Simulation summary

formula	system	theory	result
Ni(dmap)2 adsorbed on Ni(111)	dmap: 1-dimethylamino-2-propoxide	rev-vdW-DF2	shortest Ni_ads–Ni_surf distance 2.47 Å; nearest surface Ni distance from adsorbate O 1.97 Å; longest intra-adsorbate C-C bond length 1.53 Å; r(Ni–O) within the adsorbate 1.89 Å; r(C–O) within the adsorbate 1.44 Å; r(Ni–N) within the adsorbate 2.30 Å
Ni(CO)3 adsorbed on the Si-terminated NiSi2(111) surface	-	rev-vdW-DF2	shortest Ni_ads–Ni_surf distance 2.61 Å; nearest surface Si distance from adsorbate Ni 2.80 Å; max. Ni-C bond length (adsorbate) 1.82 Å; r(C–O) within the adsorbate 1.15 Å